Simulation summary

tetragonal Ba2SnTiO6 (space group P4mm)
functional: PBE
a-axis lattice constant: 5.782 Å
c lattice constant: 4.215 Å
density: 6.330 g/cm^3
mean nearest-neighbour (NN) spacing: 2.158 Å
average distance from Ba to its 12 nearest neighbors: 2.923 Å

monoclinic GeSi5N8 (space group Pm), neutral Ge-on-Si antisite defect (Ge(Si)) (site 2 of 5), 28 atoms/cell
functional: PBEsol
mean radial displacement of the defect's first coordination shell (positive outward): 0.077 Å
largest displacement of a host atom: 0.087 Å

trigonal SnSSe (space group P3m1), freestanding sheet, 1L
functional: HSE06@PBE
remark: doubtful
ionization potential (IP): 6.45 eV

GeS, freestanding sheet
functional: MS2
CBM depth below vacuum: 3.30 eV

orthorhombic K4Li2AsP (space group Amm2), neutral Li vacancy (V(Li)), -3% biaxial strain in the (001) plane of the ordered structure, 32-atom supercell
functional: PBE
computed maximum bandgap in the neighbourhood of the Fermi energy: 0.397 eV
computed electronic gap between occupied and empty levels: 0.000 eV

WC-type ZrS (space group P-6m2)
functional: PBE
remark: doubtful: differences from other cells or methods may come from unequal k-meshes, smearings or other settings
Hill-averaged shear modulus GH: 86.70 GPa
E_Hill: 215.6 GPa
stiffness matrix element C11: 212.3 GPa
stiffness matrix element C12: 90.31 GPa
stiffness matrix element C13: 97.16 GPa
stiffness matrix element C33: 277.7 GPa

α-quartz GeO2 (space group P3221), neutral Ge vacancy, 27-atom cell
functional: LDA
mean radial displacement of the defect's first coordination shell (positive outward): -0.248 Å
largest displacement of a host atom: 0.663 Å

tetragonal CsYCdN2 (space group P-4m2)
functional: PBEsol
a-axis lattice constant: 4.175 Å
c lattice constant: 6.874 Å
density: 5.021 g/cm^3
mean nearest-neighbour (NN) spacing: 2.491 Å
average distance from Cs to its 6 nearest neighbors: 3.290 Å

orthorhombic VW2NbS8 (space group Pmm2)
functional: PBE
density of electronic states g(E) within roughly 0.4 eV on either side of the Fermi level: 0.312 states/eV per atom
spin polarization ratio near the Fermi energy: -13.34 %
largest on-site spin moment: 0.945 μB

rock-salt KF, (001) slab, film 16.0 angstroms in thickness
functional: SevenNet-l3i5 (machine-learned potential)
surface formation energy: 0.19 J/m2

Zn2SSe (space group P3m1), (11-20) surface, 3.9 Å film
functional: PBEsol
ionization potential (IP): 6.15 eV

tetragonal ReSTe (space group I-4m2), neutral S vacancy (V(S)), 24-atom host supercell, chemical potentials taken from the elemental phases
functional: PBEsol
formation enthalpy: 3.85 eV